{"formula": "N interstitial at the Σ5 (310)[001] symmetric tilt GB of CsCl-structured NiAl", "case": "areal solute density 1.29 atoms/nm²", "xc": "r2SCAN + Landauer transport", "remark": "this method missed its lab check on pure metals' clean boundaries", "solute contribution to the specific grain boundary resistance [fΩ m²]": 0.147, "resistance-area product [fΩ m²]": 0.721, "mean electron reflectance [%]": 41.9, "Landauer–Büttiker conductance per unit area [×10¹⁵ S/m²]": 0.5813}
{"formula": "B at the (11-21)[1-100] symmetric tilt boundary in hexagonal close-packed Ru", "case": "interstitial solute, areal density 4.77 nm⁻²", "xc": "r2SCAN + Landauer transport", "remark": "this method missed its lab check on pure metals' clean boundaries; may not be converged", "solute contribution to the specific grain boundary resistance [fΩ m²]": 0.256, "resistance-area product [fΩ m²]": 0.652, "mean electron reflectance [%]": 50.6, "Landauer–Büttiker conductance per unit area [×10¹⁵ S/m²]": 0.7762}
{"formula": "Si substituting for Al at the Σ3 (112)[1-10] symmetric tilt grain boundary in L12 Al3Sc", "case": "1.22 solute atoms per nm²", "xc": "LAK + Landauer transport", "remark": "the same calculation in r2SCAN missed its lab check on pure metals' clean boundaries; may not be converged", "solute contribution to the specific grain boundary resistance [fΩ m²]": -0.030, "resistance-area product [fΩ m²]": 1.75, "mean electron reflectance [%]": 49.5, "Landauer–Büttiker conductance per unit area [×10¹⁵ S/m²]": 0.2834}
{"formula": "W at the Σ5 (210)[001] symmetric tilt grain boundary in fcc Ir", "case": "Ir-site substitution, solute areal density 1.21 nm⁻²", "xc": "PBEsol + Landauer transport", "remark": "the same calculation in r2SCAN missed its lab check on pure metals' clean boundaries; may not be converged", "solute contribution to the specific grain boundary resistance [fΩ m²]": 0.069, "resistance-area product [fΩ m²]": 0.517, "mean electron reflectance [%]": 51.6, "Landauer–Büttiker conductance per unit area [×10¹⁵ S/m²]": 0.9989}
{"formula": "C at the Σ5 (310)[001] symmetric tilt grain boundary in fcc Cu", "case": "interstitial solute, areal density 2.47 nm⁻²", "xc": "r2SCAN + Landauer transport", "remark": "this method missed its lab check on pure metals' clean boundaries", "solute contribution to the specific grain boundary resistance [fΩ m²]": 0.336, "resistance-area product [fΩ m²]": 0.489, "mean electron reflectance [%]": 35.9, "Landauer–Büttiker conductance per unit area [×10¹⁵ S/m²]": 0.7333}
{"formula": "S substituting for Co at the Σ11 (113)[1-10] symmetric tilt grain boundary in fluorite CoSi2", "case": "1.07 solute atoms per nm²", "xc": "r2SCAN + Landauer transport", "remark": "this method missed its lab check on pure metals' clean boundaries; may not be converged", "solute contribution to the specific grain boundary resistance [fΩ m²]": 0.13, "resistance-area product [fΩ m²]": 2.11, "mean electron reflectance [%]": 62.9, "Landauer–Büttiker conductance per unit area [×10¹⁵ S/m²]": 0.2976}
{"formula": "S replacing Si at a (101) twin boundary in NiSi (MnP-type)", "case": "areal solute density 0.99 atoms/nm²", "xc": "PBEsol + Landauer transport", "remark": "the same calculation in r2SCAN missed its lab check on pure metals' clean boundaries; a lower structure may exist; may not be converged", "solute contribution to the specific grain boundary resistance [fΩ m²]": -0.080, "resistance-area product [fΩ m²]": 1.53, "mean electron reflectance [%]": 49.1, "Landauer–Büttiker conductance per unit area [×10¹⁵ S/m²]": 0.3218}
{"formula": "H at the grain boundary of a Σ3 (110) twist bicrystal of bcc Mo", "case": "interstitial solute, areal density 1.19 nm⁻²", "xc": "r2SCAN + Landauer transport", "remark": "this method missed its lab check on pure metals' clean boundaries; may not be converged", "solute contribution to the specific grain boundary resistance [fΩ m²]": 0.015, "resistance-area product [fΩ m²]": 0.775, "mean electron reflectance [%]": 47.3, "Landauer–Büttiker conductance per unit area [×10¹⁵ S/m²]": 0.6099}
{"formula": "H interstitial at the Σ5 (310)[001] symmetric tilt GB of CsCl-structured RuAl", "case": "areal solute density 3.55 atoms/nm²", "xc": "LAK + Landauer transport", "remark": "the same calculation in r2SCAN missed its lab check on pure metals' clean boundaries", "solute contribution to the specific grain boundary resistance [fΩ m²]": -0.23, "resistance-area product [fΩ m²]": 2.33, "mean electron reflectance [%]": 75.2, "Landauer–Büttiker conductance per unit area [×10¹⁵ S/m²]": 0.3228}
{"formula": "Co at the Σ9 (114)[1-10] symmetric tilt grain boundary in bcc W", "case": "substituting for W, 1.17 solute atoms per nm²", "xc": "r2SCAN + Landauer transport", "remark": "this method missed its lab check on pure metals' clean boundaries; the functionals differ widely on the added resistance; what a magnetic solute adds depends strongly on the functional; the functionals differ on the solute's moment; may not be converged", "solute contribution to the specific grain boundary resistance [fΩ m²]": 0.010, "resistance-area product [fΩ m²]": 1.33, "mean electron reflectance [%]": 53.7, "Landauer–Büttiker conductance per unit area [×10¹⁵ S/m²]": 0.4028}
{"formula": "Al at the Σ3 (111)[1-10] symmetric tilt grain boundary (coherent twin) in fcc Rh", "case": "substituting for Rh, 1.33 solute atoms per nm²", "xc": "r2SCAN + Landauer transport", "remark": "this method missed its lab check on pure metals' clean boundaries; may not be converged", "solute contribution to the specific grain boundary resistance [fΩ m²]": 0.0815, "resistance-area product [fΩ m²]": 0.155, "mean electron reflectance [%]": 25.6, "Landauer–Büttiker conductance per unit area [×10¹⁵ S/m²]": 1.648}
{"formula": "P substituting for Al at the (211) twin boundary in θ-CuAl2", "case": "2.71 solute atoms per nm²", "xc": "LAK + Landauer transport", "remark": "the same calculation in r2SCAN missed its lab check on pure metals' clean boundaries; may include another fault beside the boundary; may not be converged", "solute contribution to the specific grain boundary resistance [fΩ m²]": 0.25, "resistance-area product [fΩ m²]": 1.20, "mean electron reflectance [%]": 52.7, "Landauer–Büttiker conductance per unit area [×10¹⁵ S/m²]": 0.4403}